{"formula": "amorphous phase of InGaZnO4 (3 K/ps quench)", "case": "In atom (neighbours O at 2.05, 2.07, 2.08, 2.20 and 2.29 Å; nearest metal Zn at 3.15 Å; 2.67 Å from the defect) at interstitial H (charge +1; as a hydroxyl; nearest metals In at 2.5 Å, In at 2.7 Å, In at 2.7 Å, Zn at 2.7 Å and Ga at 2.7 Å)", "xc": "HSE06 on r²SCAN geometries", "remark": "such values missed their lab check, which had only other elements; a learned potential made the glass", "¹¹⁵In NQCC (C_Q) [MHz]": 379, "asymmetry parameter of the nuclear quadrupole interaction": 0.66}